{"formula": "Ni(CO3)(O2)", "sg": "P1", "xc": "r²SCAN+U+rVV10", "bulk over shear modulus": 1.75, "longitudinal sound speed [km/s]": 4.53, "transverse sound speed [km/s]": 2.58, "mean sound speed [km/s]": 2.87, "Debye temperature [K]": 381, "minimum lattice thermal conductivity [W/(m K)]": 1.1}